DFT results

At the r2SCAN+rVV10 level, Ac$_{4}$PtSe$_{3}$ (space group Cmmm, No. 65) shows a distance between the nearest platinum and actinium atoms of 3.01 Å and a distance between the nearest actinium and selenium atoms of 3.14 Å.
At the r²SCAN level, La$_{8}$RuRh$_{5}$ (space group I$\bar{4}$, No. 82) shows a distance between the nearest lanthanum and ruthenium atoms of 2.79 Å and a distance between the nearest lanthanum and rhodium atoms of 2.82 Å.
According to r2SCAN+U, MnAl2(PO4)2F2·5H2O (space group P-1) has a distance between the nearest hydrogen and oxygen atoms of 0.97 Å, a distance between the nearest phosphorus and oxygen atoms of 1.53 Å, a distance between the nearest aluminum and fluorine atoms of 1.82 Å, a distance between the nearest aluminum and oxygen atoms of 1.82 Å and a distance between the nearest manganese and oxygen atoms of 2.15 Å.
According to r2SCAN+U, Ca2Ta2VO8 (space group C2/c) has a distance between the nearest tantalum and oxygen atoms of 1.86 Å, a distance between the nearest vanadium and oxygen atoms of 2.14 Å and a distance between the nearest calcium and oxygen atoms of 2.20 Å.
At the r2SCAN+rVV10 level, RbK5Cl6 (space group C2/m) shows a distance between the nearest potassium and chlorine atoms of 3.07 Å and a distance between the nearest rubidium and chlorine atoms of 3.21 Å.
At the r2SCAN+rVV10 level, Tl3Nd2NpS6 (space group C2/m) shows a distance between the nearest neptunium and sulfur atoms of 2.81 Å, a distance between the nearest neodymium and sulfur atoms of 2.84 Å and a distance between the nearest thallium and sulfur atoms of 3.23 Å.
At the r²SCAN level, Sc$_{9}$C$_{2}$Bi$_{3}$ (space group P$\bar{3}$m1, No. 164) shows a distance between the nearest scandium and carbon atoms of 2.27 Å and a distance between the nearest scandium and bismuth atoms of 3.21 Å.
According to r²SCAN, Ba$_{4}$(HF$_{2}$)(PF$_{6}$)$_{3}$F$_{4}$ (space group P$\bar{1}$, No. 2) has a distance between the nearest hydrogen and fluorine atoms of 1.14 Å, a distance between the nearest phosphorus and fluorine atoms of 1.60 Å and a distance between the nearest barium and fluorine atoms of 2.53 Å.
At the r2SCAN+rVV10 level, C10H12CoN2O6S (space group C2/c) shows a distance between the nearest hydrogen and oxygen atoms of 0.98 Å, a distance between the nearest hydrogen and carbon atoms of 1.08 Å, a distance between the nearest nitrogen and carbon atoms of 1.34 Å, a distance between the nearest oxygen and sulfur atoms of 1.48 Å and a distance between the nearest nitrogen and cobalt atoms of 2.07 Å.
At the r²SCAN level, CuPdOSe (space group P4/nmm) shows a distance between the nearest oxygen and selenium atoms of 1.70 Å, a distance between the nearest copper and oxygen atoms of 1.84 Å and a distance between the nearest copper and palladium atoms of 2.64 Å.
According to r²SCAN, LaNiZn$_{2}$Al (space group Imm2, No. 44) has a distance between the nearest nickel and aluminum atoms of 2.43 Å, a distance between the nearest nickel and zinc atoms of 2.47 Å and a distance between the nearest lanthanum and zinc atoms of 3.17 Å.
At the r2SCAN+rVV10 level, SnNb$_{4}$Se$_{8}$ (space group C2/m, No. 12) shows a distance between the nearest niobium and selenium atoms of 2.56 Å and a distance between the nearest tin and selenium atoms of 2.92 Å.